## tetragonal CaYPd5Ge2 in #123
HISS results
density of states within about 0.4 eV of the Fermi level: 0.367 states/eV per atom

## Ni2AuCu in P4mm, (110) surface, 7.7 Å film
PBEsol results
density of states within about 0.2 eV of the Fermi level: 1.251 states/eV per atom
spin polarisation near the Fermi level: -65.95 %
largest spin moment on one atom: 0.622 μB

## Sr4Ca4Si3Ge in I4mm
HSE06 results
calculated band gap: 0.87 eV

## (11-20)-oriented O3-type NaTiS2 surface, 10.4 Å slab
HSE06 results
remark: doubtful: it includes the strain energy of another functional's geometry
surface energy: 0.36 J/m2